With r²SCAN with hybrid band edges, we obtain for the InPO4/GaN interface (remark: a learned potential made the glass; this method failed a lab check: barrier for electrons) a ΔE_c (InPO4 relative to GaN) of 0.87 eV.